r2SCAN+D4 run on BaSeS in Cmcm, No. 63, neutral V_Se center, 30-atom cell, from the pure elements (remark: doubtful: it includes the strain energy of another functional's geometry) finished: E_f = 0.3 eV
LDA run on Y₃Sc₅N₈ in P2/m, No. 10, neutral Sc_Y center (site 3 of 3), 32-atom cell, from the pure elements (remark: doubtful: it includes the strain energy of another functional's geometry) finished: E_f = -0.2 eV
PBEsol run on ScMnFeB₂ in I4̄m2, No. 119, neutral Nᵢ center, 25-atom cell, from the pure elements finished: E_f = -0.5 eV
r2SCAN run on TiTaNb₃ in P1̄, No. 2, neutral V_Ti center, 30-atom cell, from the pure elements finished: E_f = 3.0 eV
TM run on Nb2Mo2S7Se in P3m1, neutral S vacancy (site 6 of 7), 36-atom cell, from the pure elements (remark: doubtful: it includes the strain energy of another functional's geometry) finished: E_f = 3.5 eV
LAK run on PbSnSSe in P2/m, No. 10, neutral V_Pb center (next to 4 S and 2 Se), 32-atom cell, from the pure elements (remark: doubtful: it includes the strain energy of another functional's geometry) finished: E_f = 1.0 eV
vdW-DF3-opt2 run on Ga₆AlAs₄Sb₃ in Cm, No. 8, neutral Al_Sb center (site 2 of 3), 42-atom cell, from the pure elements (remark: doubtful: it includes the strain energy of another functional's geometry) finished: E_f = 1.0 eV
mBEEF run on Pb₄Sn₃S₇ in Imm2, No. 44, neutral V_Pb center (site 3 of 4), 28-atom cell, from the pure elements (remark: doubtful: it includes the strain energy of another functional's geometry) finished: E_f = 1.0 eV